- Se$_{4}$TcV [Cm]: r2SCAN+rVV10 interband imaginary permittivity ε″ at 0.5 eV 20, interband imaginary permittivity ε″ at 0.75 eV 21, interband imaginary permittivity ε″ at 1 eV 11, interband imaginary permittivity ε″ at 1.25 eV 11, interband imaginary permittivity ε″ at 1.5 eV 9.3, interband imaginary permittivity ε″ at 2 eV 8.2
- Mn2Fe2Ni2GaAl [P-4m2]: r²SCAN average Bader volume of Mn 11.0 Å³, average Bader volume of Fe 13.5 Å³, average Bader volume of Ni 14.0 Å³, average Bader volume of Ga 12.6 Å³, average Bader volume of Al 6.5 Å³